Simulation summary

La3YP4 in Pm-3m; HSE06 hybrid DFT (remark: doubtful: it includes the strain energy of another functional's geometry); enthalpy of mixing ΔH_mix from the Fm-3m end members LaP and YP 37.27 meV per atom